First-principles data

With rev-vdW-DF2, we obtain for CCCCC* on Al/Ir-terminated IrAl(110) a shortest C-Ir distance (adsorbate C, surface Ir) of 1.97 Å, a shortest C-Al distance (adsorbate C, surface Al) of 2.14 Å and a longest C–C bond in the adsorbed species of 1.34 Å. With vdW-DF2, we obtain for C2H4 on p(2×2)-O/Ir(111), 0.25 ML O in fcc hollows (adsorbed without dissociation, 0.98/nm²) a shortest adsorbate–surface C–Ir distance of 2.29 Å.